DFT results

| crystal | space group | case | theory | result |
|---|---|---|---|---|
| SrCuSn3 | I4mm | on the lattice of SrCuGe3 | GGA-PBEsol | resistivity times mean free path, ρλ (along c) 63.68 10⁻¹⁶ Ω m² |
| WSn | P6/mmm, no. 191 | lattice fixed to that of VSn | r2SCAN meta-GGA | resistivity times mean free path, ρλ (along c) 8.241 10⁻¹⁶ Ω m² |
| ZrPdGa | P-6m2 | on the lattice of NbPdGa | r2SCAN meta-GGA | resistivity times mean free path, ρλ (along c) 4.940 10⁻¹⁶ Ω m² |
| HfAsP | P4/nmm, no. 129 | - | r2SCAN meta-GGA | resistivity times mean free path, ρλ (along c) 50.47 10⁻¹⁶ Ω m² |
| In<sub>3</sub>Sb<sub>2</sub> | P-3m1, no. 164 | - | r2SCAN meta-GGA | resistivity times mean free path, ρλ (along c) 33.90 10⁻¹⁶ Ω m² |
| BaGeSi | P-6m2, no. 187 | - | r2SCAN meta-GGA | resistivity times mean free path, ρλ (along c) 36.21 10⁻¹⁶ Ω m² |
| CaPtZn<sub>2</sub> | P4/mmm, no. 123 | - | r2SCAN meta-GGA | resistivity times mean free path, ρλ (along c) 9.783 10⁻¹⁶ Ω m² |
| ZnY2ScN | P4/mmm | - | r2SCAN meta-GGA | resistivity times mean free path, ρλ (along c) 19.37 10⁻¹⁶ Ω m² |
| V<sub>2</sub>SiSb<sub>3</sub> | P-4m2, no. 115 | lattice fixed to that of Ti<sub>2</sub>SiSb<sub>3</sub> | GGA-PBEsol | resistivity times mean free path, ρλ (along c) 30.45 10⁻¹⁶ Ω m² |
| Ba2Sr2Pd | P4/mmm | - | r2SCAN meta-GGA | resistivity times mean free path, ρλ (along c) 44.21 10⁻¹⁶ Ω m² |
| TiRu | P4/mmm | - | r2SCAN meta-GGA | resistivity times mean free path, ρλ (along c) 16.71 10⁻¹⁶ Ω m² |
| CaAlIn | I4/mmm, no. 139 | - | r2SCAN meta-GGA | resistivity times mean free path, ρλ (along c) 24.77 10⁻¹⁶ Ω m² |
| CaMgAu<sub>2</sub>Si | I-4m2, no. 119 | - | r2SCAN meta-GGA | resistivity times mean free path, ρλ (along c) 13.22 10⁻¹⁶ Ω m² |
| TaNi<sub>2</sub>P<sub>2</sub> | P-3m1, no. 164 | - | r2SCAN meta-GGA | resistivity times mean free path, ρλ (along c) 8.558 10⁻¹⁶ Ω m² |
| Zn4Si | I4/m | on the lattice of Al4Si | r2SCAN meta-GGA | resistivity times mean free path, ρλ (along c) 7.555 10⁻¹⁶ Ω m² |
| TaNbNi2 | P4/mmm | - | r2SCAN meta-GGA | resistivity times mean free path, ρλ (along c) 6.288 10⁻¹⁶ Ω m² |
| In<sub>2</sub>AlAs<sub>3</sub> | P-3m1, no. 164 | - | GGA-PBEsol | resistivity times mean free path, ρλ (along c) 10.17 10⁻¹⁶ Ω m²; Poisson's ratio (Hill average) 0.345; longitudinal speed of sound in a polycrystal 4.198 km/s; transverse speed of sound in a polycrystal 2.043 km/s; elastic Debye temperature 247.5 K |
| InGaTe<sub>2</sub> | P4/mmm, no. 123 | under 6 GPa | GGA-PBEsol | resistivity times mean free path, ρλ (along c) 11.69 10⁻¹⁶ Ω m² |
| Ti2ZrZn3 | P4/mmm | on the lattice of Ti2NbZn3 | GGA-PBEsol | resistivity times mean free path, ρλ (along c) 16.51 10⁻¹⁶ Ω m² |
| Y<sub>3</sub>GaN | Pm-3m, no. 221 | -0.8% [001] uniaxial strain | r2SCAN meta-GGA | resistivity times mean free path, ρλ (along c) 22.55 10⁻¹⁶ Ω m²; energy relative to the unstrained cell 0.803 meV/atom; uniaxial stress, positive in tension -1.549 GPa |
| Ca3Ag2Ge | P4/mmm | - | r2SCAN meta-GGA | resistivity times mean free path, ρλ (along c) 30.02 10⁻¹⁶ Ω m² |
| MgPt3In2 | P-3m1 | - | r2SCAN meta-GGA | resistivity times mean free path, ρλ (along c) 8.871 10⁻¹⁶ Ω m² |
| Rh<sub>5</sub>Pt | P4/mmm, no. 123 | - | r2SCAN meta-GGA | resistivity times mean free path, ρλ (along c) 4.210 10⁻¹⁶ Ω m² |
| Sc<sub>2</sub>MgZn | P4/mmm, no. 123 | - | r2SCAN meta-GGA | resistivity times mean free path, ρλ (along c) 16.10 10⁻¹⁶ Ω m² |
| CaPdGe | P63/mmc | - | r2SCAN meta-GGA | resistivity times mean free path, ρλ (along c) 12.28 10⁻¹⁶ Ω m² |
| TiAg | P-6m2, no. 187 | 1:1 superlattice | GGA-PBEsol | resistivity times mean free path, ρλ (along c) 8.003 10⁻¹⁶ Ω m² |
| Sc<sub>2</sub>Rh<sub>3</sub>Ge | R-3m, no. 166 | - | r2SCAN meta-GGA | resistivity times mean free path, ρλ (along c) 6.354 10⁻¹⁶ Ω m² |
| NbRu2 | P63/mmc | - | r2SCAN meta-GGA | resistivity times mean free path, ρλ (along c) 9.707 10⁻¹⁶ Ω m² |
| Sr<sub>2</sub>RhAuN | P4/mmm, no. 123 | - | r2SCAN meta-GGA | resistivity times mean free path, ρλ (along c) 7.696 10⁻¹⁶ Ω m² |
| CaY<sub>2</sub>Au<sub>3</sub> | P4/mmm, no. 123 | - | r2SCAN meta-GGA | resistivity times mean free path, ρλ (along c) 15.93 10⁻¹⁶ Ω m² |
| Mo2Zn | P-3m1 | on the lattice of Mo2Al | GGA-PBEsol | resistivity times mean free path, ρλ (along c) 15.85 10⁻¹⁶ Ω m² |
| Co<sub>2</sub>ZnGe<sub>2</sub> | P-3m1, no. 164 | - | r2SCAN meta-GGA | resistivity times mean free path, ρλ (along c) 21.55 10⁻¹⁶ Ω m² |